compound & space group & functional & remark & result & experiment \\
\hline
Ho2O3 & C2/m & DFT-HSE06 & 4f levels left out & calculated direct gap E$_{g}$^dir 5.84 eV & Ho2O3 (Ia-3): band gap 5.3 eV \\
RbLuHfO4 & Pmmn & HSEsol & - & calculated direct gap E$_{g}$^dir 5.43 eV; calculated fundamental gap including spin–orbit effects 5.39 eV; ρ$_{calc}$ 6.81 g/cm3; E$_{hull}$ (compound itself excluded from the hull) 30 meV atom⁻¹ & - \\
monoclinic Ca$_{2}$Zr$_{3}$O$_{8}$ & P2$_{1}$, no. 4 & DFT-r2SCAN & - & calculated direct gap E$_{g}$^dir 4.31 eV & - \\
tetragonal Ag$_{2}$AcBS$_{4}$ & I$\bar{4}$2m, no. 121 & DFT-HSE06 & - & calculated direct gap E$_{g}$^dir 1.55 eV & - \\
monoclinic La$_{2}$Al$_{3}$I$_{12}$Cl$_{3}$ & P2$_{1}$, no. 4 & DFT-HSE06 & - & calculated direct gap E$_{g}$^dir 4.15 eV & - \\
rhombohedral La$_{2}$MgVO$_{6}$ & R$\bar{3}$, no. 148 & r²SCAN+U & - & calculated direct gap E$_{g}$^dir 1.29 eV & - \\
monoclinic Na$_{2}$WCl$_{6}$ & P2$_{1}$/c, no. 14 & r²SCAN+U & - & calculated direct gap E$_{g}$^dir 1.84 eV & - \\
monoclinic Sr$_{3}$Al$_{2}$As$_{3}$P & C2, no. 5 & DFT-HSE06 & - & calculated direct gap E$_{g}$^dir 1.85 eV & - \\